First-principles data

## LiInSe (No. 123)
PBE results
lowest optical phonon at the zone centre (negative if imaginary): -38.95 cm⁻¹

## Re3S5Se, sheet
PW91 results
remark: doubtful
work function: 4.21 eV

## GaTe, sheet
r²SCAN results
computed band gap: 1.81 eV

## PtCo2Si6 (No. 71)
r²SCAN results
density of states within about 0.2 eV of the Fermi level: 0.271 states/eV per atom